First-principles data

rev-vdW-DF2 run on decomposition of surface-bound CH₃CHCH₂ to surface-bound CH₃CCH₂ and hydrogen adatom on Mo(110) (remark: this method missed its lab check) finished: intrinsic activation energy of the surface step, from the adsorbed reactant = 0.41 eV, saddle-point energy with respect to the gaseous reactant = -1.32 eV
r2SCAN+rVV10//rev-vdW-DF2 run on reaction Ru(tmm)* → Ru* + tmm* on Ru(10-15), tmm: trimethylenemethane (remark: the same calculation in rev-vdW-DF2 missed its lab check; the saddle is mainly another motion than the bond's breaking) finished: intrinsic activation energy of the surface step, from the adsorbed reactant = 0.42 eV